{"compound": "A15 Nb3Si", "space_group": "Pm-3n", "method": "r²SCAN", "states at the Fermi level [per eV per atom]": 1.30}
{"compound": "Y8Sn5P", "space_group": "I-4", "method": "r²SCAN", "states at the Fermi level [per eV per atom]": 0.62}
{"compound": "Sr2Cu3Au", "space_group": "Fmmm", "method": "r²SCAN", "states at the Fermi level [per eV per atom]": 0.33}
{"compound": "Y3HfAs4", "space_group": "Cmmm", "method": "r²SCAN", "states at the Fermi level [per eV per atom]": 0.21}
{"compound": "Mg3In11", "space_group": "Immm", "method": "r²SCAN", "states at the Fermi level [per eV per atom]": 0.39}
{"compound": "Ca2PdSi3", "space_group": "P6/mmm", "method": "r²SCAN", "states at the Fermi level [per eV per atom]": 0.23}
{"compound": "Ta4GeSi", "space_group": "P4/mcc", "method": "r²SCAN", "states at the Fermi level [per eV per atom]": 0.55}
{"compound": "AgZnIn2", "space_group": "R-3m", "method": "r²SCAN", "states at the Fermi level [per eV per atom]": 0.29}
{"compound": "TiNbRu2", "space_group": "Fm-3m", "method": "r²SCAN", "states at the Fermi level [per eV per atom]": 0.84}
{"compound": "ZrCoGe", "space_group": "Pnma", "method": "r²SCAN", "states at the Fermi level [per eV per atom]": 0.64}
{"compound": "Rh2Pt8Sb", "space_group": "C2/m", "method": "r²SCAN", "states at the Fermi level [per eV per atom]": 1.07}
{"compound": "Ti3Co2Ir", "space_group": "P4/mmm", "method": "r²SCAN", "states at the Fermi level [per eV per atom]": 0.65}